formula, symmetry, case, method, remark, result
cubic gallium(III) phosphide, -, "Pᵢ defect, overall spin moment 0 μB when the defect charge is +1, 1 μB when it is 0, metastable arrangement when it is 0", r²SCAN, -, "ΔQ (+1/0) 5.07 amu^½ Å; max. atomic displacement, +1/0 0.55 angstrom"
monoclinic HfO2, P21/c, "Si on Hf's site next to interstitial H, net spin 1 μB at charge 0 and 0 μB at charge -1", HSE06, one charge is never the lowest (negative U), "ΔQ (0/-1) 2.81 amu^½ Å; max. atomic displacement, 0/-1 1.02 angstrom"
alpha-aluminium oxide, -, "Mo_Al defect, overall spin moment 1 μB when the defect charge is -2, 0 μB when it is -3", r²SCAN, one charge would lose its carrier to a band, "ΔQ (-2/-3) 1.10 amu^½ Å; max. atomic displacement, -2/-3 0.08 angstrom"
wurtzite gallium(III) nitride, P6₃mc, "Ca_Ga–Be_Ga center, overall spin moment 0 μB when the defect charge is 0, 1 μB when it is -1", HSE06, -, "ΔQ (0/-1) 5.04 amu^½ Å; max. atomic displacement, 0/-1 0.76 angstrom"
α-quartz SiO2, P3221, "P on Si's site next to interstitial O, net spin 0 μB at charge +1 and 1 μB at charge 0, in a metastable form at charge 0", HSE06, -, "ΔQ (+1/0) 5.83 amu^½ Å; max. atomic displacement, +1/0 0.74 angstrom"
zinc-blende Si₀.₅Ge₀.₅, -, "V_Si–P_Si center, ordered alloy, total magnetic moment 1 μB for q = 0 and 2 μB for q = -1", r²SCAN, the spin is unsure; the same atoms are lower as another defect, "ΔQ (0/-1) 2.56 amu^½ Å; max. atomic displacement, 0/-1 0.14 angstrom"
InGaZnO₄ (indium gallium zinc oxide), P2/m, "Fᵢ–Mg_Zn center, no cation disorder, net spin moment per supercell 1 μB in charge state 0 and 0 μB in charge state -1", r²SCAN, the same atoms are lower as another defect, "ΔQ (0/-1) 1.31 amu^½ Å; max. atomic displacement, 0/-1 0.13 angstrom"
zinc-blende InP, F-43m, "Sb on In's site, net spin 0 μB at charge +2 and 1 μB at charge +1", HISS, -, "ΔQ (+2/+1) 1.92 amu^½ Å; max. atomic displacement, +2/+1 0.12 angstrom"
HfZrO4, Pc, "Rh on Hf's site, net spin 2 μB at charge +1 and 1 μB at charge 0", DD-r2SCAN, -, "ΔQ (+1/0) 2.83 amu^½ Å; max. atomic displacement, +1/0 0.24 angstrom"
diamond cubic elemental silicon, Fd3̄m, "Niᵢ–N_Si center, overall spin moment 0 μB when the defect charge is +1, 1 μB when it is 0, metastable arrangement when it is 0", HSE06, -, "ΔQ (+1/0) 2.85 amu^½ Å; max. atomic displacement, +1/0 0.26 angstrom"
4H-carborundum, -, "Ruᵢ defect, overall spin moment 0 μB when the defect charge is 0, 1 μB when it is -1", DD-r2SCAN, one charge is never the lowest (negative U), "ΔQ (0/-1) 3.43 amu^½ Å; max. atomic displacement, 0/-1 0.39 angstrom"
w-aluminium nitride, -, "Oᵢ defect, overall spin moment 1 μB when the defect charge is +1, 0 μB when it is 0", r²SCAN, the same atoms are lower as another defect, "ΔQ (+1/0) 2.74 amu^½ Å; max. atomic displacement, +1/0 0.40 angstrom"
hexagonal lanthanum(III) oxide, P3̄m1, "Bi_La defect, overall spin moment 0 μB when the defect charge is 0, 1 μB when it is -1, metastable arrangement when it is 0", r²SCAN, one charge is never the lowest (negative U), "ΔQ (0/-1) 4.86 amu^½ Å; max. atomic displacement, 0/-1 0.28 angstrom"
zinc-blende GaAs, F-43m, "interstitial W, net spin 2 μB at charge +2 and 1 μB at charge +1", HSE06, -, "ΔQ (+2/+1) 3.01 amu^½ Å; max. atomic displacement, +2/+1 0.13 angstrom"
bixbyite indium sesquioxide, Ia3̄, "V_O–Ti_In center, on In bonded to 6 O at 2.19 Å on average, magnetization 1 μB per cell at charge +2 and 0 μB per cell at charge +1, not the lowest-energy form at charge +1", HSE06, a lower state was found; one charge is never the lowest (negative U); the pair isn't bound at some charges, "ΔQ (+2/+1) 3.87 amu^½ Å; max. atomic displacement, +2/+1 0.21 angstrom"
β-trisilicon tetranitride, P6₃/m, "Oᵢ–Hf_Si center, overall spin moment 0 μB when the defect charge is 0, 1 μB when it is -1", r²SCAN, one charge is never the lowest (negative U), "ΔQ (0/-1) 4.72 amu^½ Å; max. atomic displacement, 0/-1 0.73 angstrom"
wurtzite BeO, P63mc, "B on Be's site, net spin 0 μB at charge -3 and 1 μB at charge -4, in a metastable form at charge -4", DD-r2SCAN, the same atoms are lower as another defect; an unsure charge correction, "ΔQ (-3/-4) 2.72 amu^½ Å; max. atomic displacement, -3/-4 0.67 angstrom"
"H interstitial (H_i) near the interface, o-HfO₂(100) on a-SiO₂", -, "0.9 Å from interface 1 in a-SiO₂, bonded to 1 O for q = +1 and to 1 Si for q = -1", HSE06, one site in one model; this method missed its lab check; includes rebonding, ΔQ (+1/-1) 9.8 amu^½ Å